Within PBEsol, harmonic, ZrOsSn (space group P-62m) (element: Sn) is found to have a Sn RMS thermal displacement per Cartesian direction at 298 K from PBEsol of 0.068 Å.